According to r2SCAN+rVV10, orthorhombic Ag3NbTe2Se2 (Cmm2) (at 300 kelvin) has an a-axis lattice thermal conductivity of 1.9 W/(m K), a phonon thermal conductivity along b of 2.0 W/(m K) and a κ_L,c of 2.0 W/(m K).
According to r2SCAN+rVV10, FrZnI3 (Cmc21) (at 300 K) has a κ_L of 0.24 W/(m K), a lattice thermal conductivity κ_pure of isotopically pure material of 0.24 W/(m K), a phonon thermal conductivity κ_ph in grains of size 100 nm of 0.22 W/(m K), a phonon thermal diffusivity D_ph of 0.25 mm²/s, an isochoric heat capacity per unit volume of 0.96 MJ/(m³ K) and a heat-capacity-weighted anharmonic phonon linewidth as a percentage of frequency of 7.3.
According to r2SCAN, Cu3Al (Pmmn) (at 600 K) (remark: metallic, and in good metals electrons carry most of the heat; by r2SCAN, their part is 170 W/(m K) at 300 K; the lattice part leaves out scattering by electrons, so may be too high) has an a-axis lattice thermal conductivity of 3.3 W/(m K), a phonon thermal conductivity along b of 3.5 W/(m K) and a κ_L,c of 3.1 W/(m K).
At the r2SCAN level, trigonal Y6Al2SiS14 (P3) (at 600 kelvin) shows an a-axis lattice thermal conductivity of 1.0 W/(m K), a phonon thermal conductivity along b of 1.0 W/(m K) and a κ_L,c of 1.1 W/(m K).
According to r2SCAN, cubic ScN (at 300 kelvin) has a κ_L of 39 W/(m K), a lattice thermal conductivity κ_pure of isotopically pure material of 39 W/(m K), a phonon thermal conductivity κ_ph in grains of size 100 nm of 23 W/(m K), a phonon thermal diffusivity D_ph of 14 mm²/s, an isochoric heat capacity per unit volume of 2.75 MJ/(m³ K) and a heat-capacity-weighted anharmonic phonon linewidth as a percentage of frequency of 1.3. Experimentally, it has a thermal conductivity of 27.9 W/(m K) (cubic).
According to r2SCAN, trigonal CaZn7O8 (P3m1) (at 300 kelvin) has an a-axis lattice thermal conductivity of 12 W/(m K), a phonon thermal conductivity along b of 12 W/(m K) and a κ_L,c of 13 W/(m K).
According to r2SCAN, orthorhombic NaCdPO4 (Pnma) (at 600 kelvin) has a κ_L of 1.6 W/(m K), a lattice thermal conductivity κ_pure of isotopically pure material of 1.6 W/(m K), a phonon thermal conductivity κ_ph in grains of size 100 nm of 1.4 W/(m K), a phonon thermal diffusivity D_ph of 0.55 mm²/s, an isochoric heat capacity per unit volume of 2.90 MJ/(m³ K) and a heat-capacity-weighted anharmonic phonon linewidth as a percentage of frequency of 7.2.
At the r2SCAN+rVV10 level, CdZnTeSe (Cc) (at 300 K) shows an a-axis lattice thermal conductivity of 4.8 W/(m K), a phonon thermal conductivity along b of 4.7 W/(m K) and a κ_L,c of 4.9 W/(m K).
According to r2SCAN, monoclinic ZnBe2Te3 (Cc) (at 300 kelvin) has an a-axis lattice thermal conductivity of 18 W/(m K), a phonon thermal conductivity along b of 16 W/(m K) and a κ_L,c of 18 W/(m K).
According to r2SCAN, tetragonal PbZrO4 (I4_1md) (at 300 kelvin) has a κ_L of 10 W/(m K), a lattice thermal conductivity κ_pure of isotopically pure material of 10 W/(m K), a phonon thermal conductivity κ_ph in grains of size 100 nm of 6.6 W/(m K), a phonon thermal diffusivity D_ph of 4.1 mm²/s, an isochoric heat capacity per unit volume of 2.47 MJ/(m³ K) and a heat-capacity-weighted anharmonic phonon linewidth as a percentage of frequency of 2.1.
At the r2SCAN+U level, orthorhombic MgNiPt2O6 (Cmmm) (at 600 kelvin) shows a κ_L of 13 W/(m K), a lattice thermal conductivity κ_pure of isotopically pure material of 13 W/(m K), a phonon thermal conductivity κ_ph in grains of size 100 nm of 7.8 W/(m K), a phonon thermal diffusivity D_ph of 3.7 mm²/s, an isochoric heat capacity per unit volume of 3.55 MJ/(m³ K) and a heat-capacity-weighted anharmonic phonon linewidth as a percentage of frequency of 2.9.
At the r2SCAN+U level, tetragonal MnSb2O4 (P4_2/mbc) (at 600 kelvin) shows a κ_L of 1.5 W/(m K), a lattice thermal conductivity κ_pure of isotopically pure material of 1.5 W/(m K), a phonon thermal conductivity κ_ph in grains of size 100 nm of 1.3 W/(m K), a phonon thermal diffusivity D_ph of 0.62 mm²/s, an isochoric heat capacity per unit volume of 2.37 MJ/(m³ K) and a heat-capacity-weighted anharmonic phonon linewidth as a percentage of frequency of 6.2.
According to r2SCAN+rVV10, Cd3SeS2 (Fdd2) (at 300 K) has an a-axis lattice thermal conductivity of 4.2 W/(m K), a phonon thermal conductivity along b of 4.1 W/(m K) and a κ_L,c of 4.4 W/(m K).
According to r2SCAN, rhombohedral K2Nd2IrO7 (R-3c) (at 300 kelvin) has an a-axis lattice thermal conductivity of 2.4 W/(m K), a phonon thermal conductivity along b of 2.4 W/(m K) and a κ_L,c of 3.4 W/(m K).
At the r2SCAN level, monoclinic Mg3Ta2O8 (C2/c) (at 600 kelvin) shows an a-axis lattice thermal conductivity of 3.1 W/(m K), a phonon thermal conductivity along b of 2.8 W/(m K) and a κ_L,c of 2.8 W/(m K).
According to r2SCAN+rVV10, monoclinic Ho(OH)2Cl (P2_1/m) (at 300 kelvin) has an a-axis lattice thermal conductivity of 5.0 W/(m K), a phonon thermal conductivity along b of 7.9 W/(m K) and a κ_L,c of 3.5 W/(m K).